DFT results

cubic Pt (No. 225), cleavage along a (111) plane doped with Si at Pt sites, 1 Si per 4 primitive in-plane unit cells (planar density 3.72 × 10¹⁴ cm⁻²), electrically neutral cell, fracture plane between layers initially 2.27 Å apart / PBEsol on rescaled r2SCAN geometries (remark: the same calculation in r2SCAN missed its lab check) / change in the relaxed work of separation per Si atom (its segregation energy from the crystal to the new surface, negative if it embrittles): -0.73 eV / relative change in the relaxed work of separation (from the pure crystal's): -11.9 %